Simulation summary

With rev-vdW-DF2, we obtain for In4ScY3O12 (Pm) a hole mass (harmonic mean over directions) of 1.440 m_e.